At the r2SCAN meta-GGA level, DyAuIn intermetallic [#189] shows a DOS at E_F of 0.33 per eV per atom.
At the r2SCAN meta-GGA level, PdSe (palladium selenide) [#194] shows a DOS at E_F of 0.46 per eV per atom.
At the r2SCAN meta-GGA level, SrCu2In3 intermetallic [#63] shows a DOS at E_F of 0.21 per eV per atom.
At the r2SCAN meta-GGA level, Ag2GaS3 [Cc] shows a DOS at E_F of 0.62 per eV per atom.
According to r2SCAN meta-GGA, PdAuSn2 intermetallic [#164] has a DOS at E_F of 0.32 per eV per atom.
According to r2SCAN meta-GGA, ZrNbBi intermetallic [#139] has a DOS at E_F of 0.52 per eV per atom.
At the r2SCAN+rVV10 level, Cu2MgTe3 (copper magnesium telluride) [#11] shows a DOS at E_F of 0.26 per eV per atom.
At the r2SCAN meta-GGA level, Sr6CaMg5 intermetallic [#65] shows a DOS at E_F of 1.03 per eV per atom.
At the r2SCAN meta-GGA level, Ce3Sn7 [Cmmm] shows a DOS at E_F of 0.58 per eV per atom.
At the r2SCAN meta-GGA level, Ca2Zn2Ge3 (calcium zinc germanide) [#63] shows a DOS at E_F of 0.23 per eV per atom.
At the r2SCAN meta-GGA level, Ag2BiF6 (silver bismuth fluoride) [#31] shows a DOS at E_F of 0.24 per eV per atom.
At the r2SCAN meta-GGA level, AsBi6O12 [#148] shows a DOS at E_F of 0.48 per eV per atom.
According to r2SCAN meta-GGA, AgGa2Al2 intermetallic [#166] has a DOS at E_F of 0.35 per eV per atom.
At the r2SCAN+rVV10 level, Ba4FSb2 [#139] shows a DOS at E_F of 0.73 per eV per atom.
According to r2SCAN meta-GGA, CGeSc4Si [#63] has a DOS at E_F of 0.080 per eV per atom.
At the r2SCAN meta-GGA level, Mg5ZnIn4 intermetallic [#123] shows a DOS at E_F of 0.34 per eV per atom.
At the r2SCAN meta-GGA level, TiFeB3 [Cmcm] shows a DOS at E_F of 0.27 per eV per atom.
According to r2SCAN meta-GGA, Pd5Cu2Al [Pbam] has a DOS at E_F of 0.25 per eV per atom.
According to r2SCAN meta-GGA, SrGaF6 (strontium gallium fluoride) [#225] has a DOS at E_F of 1.35 per eV per atom.
According to r2SCAN meta-GGA, FePS [#31] has a DOS at E_F of 0.12 per eV per atom.
At the r2SCAN meta-GGA level, Zr6SnBi [Amm2] shows a DOS at E_F of 0.66 per eV per atom.
At the r2SCAN meta-GGA level, Cs3RbZn2F9 (cesium rubidium zinc fluoride) [#164] shows a DOS at E_F of 0.30 per eV per atom.
At the r2SCAN meta-GGA level, YScAgGa intermetallic [#216] shows a DOS at E_F of 0.58 per eV per atom.
According to r2SCAN+U, Sr2CaCu3O6 (strontium calcium copper oxide) [#123] has a DOS at E_F of 0.25 per eV per atom.